Simulation summary

A Sc-for-Cd substitution in stannite-type Cu₂CdGeTe₄ (sublattice concentration 1/4) was studied in r2SCAN+D3(BJ)-ATM, where its substitutional energy equals -1.1 eV. monoclinic ordered W₀.₂Mo₀.₈Se₂ (Cm, No. 8) was studied in HSE06+D3(BJ), where its computed VBM–CBM gap equals 1.4 eV. As measured, W0.2Mo0.8Se2 (alloy, P63/mmc) has a smallest direct gap of 1.55 eV (single crystal, 300 K, A exciton transition energy, exciton binding not added, piezoreflectance). tetragonal CaZn₄Al₂(101) (I4/mmm, No. 139) (12.3 Å slab) was studied in vdW-DF3-opt2 (remark: doubtful), where its density of electronic states g(E) within roughly 0.2 eV on either side of the Fermi level equals 0.454 states/eV per atom. monoclinic TaSn₂S₃Se₃ (Cm, No. 8) was studied in r2SCAN+D3(BJ), where its formation enthalpy equals -0.7 eV per atom. A two-dimensional (2D) nanosheet of rhombohedral ordered In₀.₅Ga₀.₅S₀.₅Te₀.₅ (R3m, No. 160) (2-layer slab) was studied in r2SCAN+D3(BJ)-ATM+SOC (remark: doubtful), where its CBM depth below vacuum equals 4.9 eV. Within r2SCAN+SOC, a Ge-for-Al substitution (next to 4 Al, 2 Ir and 6 Pt) in orthorhombic IrPt₂Al₃ (Fmmm, No. 69) (sublattice concentration 1/12) is found to have a substitutional energy of 2.2 eV. Within HSE06, orthorhombic ordered PbS₀.₈Te₀.₂(001) (Immm, No. 71) (10.6 Å slab) is found to have a computed Eg^dir of 0.164 eV. trigonal ordered PdSe₀.₂₅S₁.₇₅ (P3m1, No. 156) was studied in vdW-DF3-opt1 (remark: doubtful: it includes the strain energy of another functional's geometry), where its mixing energy relative to PdSe₂ and PdS₂ in the P-3m1 structure equals 1.436 meV atom⁻¹. Within HSE06, tetragonal ordered BaSe₀.₅Te₀.₅(110) (P4/mmm, No. 123) (6.8 Å slab) is found to have a surface energy γ of 0.3 J m-2. Within BLYP, cubic MgScNiCu(110) (F-43m, No. 216) (8.8 Å slab) (remark: doubtful: it includes the strain energy of another functional's geometry) is found to have a surface energy γ of 0.9 J m-2. A (10-10) surface slab of CdSe (thickness ≈ 11 Å, S substituted for the outermost Se) was studied in PBEsol, where its ionization potential equals 5.9 eV. triclinic BaPdS₆ (P-1, No. 2) was studied in PBEsol, where its computed VBM–CBM gap equals 1.0 eV. LaSm3N4 (Pm-3m) was studied in PBEsol, where its bulk modulus B equals 132 GPa. Within r2SCAN, the (100) surface of UVC2 (Pnma) (11.0 Å film) (remark: doubtful) is found to have a surface energy γ of 3.1 J m-2. Y2Pt2In3 (C2/m) was studied in r2SCAN, where its density of electronic states g(E) within roughly 0.2 eV on either side of the Fermi level equals 0.665 states/eV per atom. Within r2SCAN, rhombohedral Nb₃N₂(10-11) (R-3c, No. 167) (8.7 Å slab) is found to have a surface energy γ of 2.5 J m-2.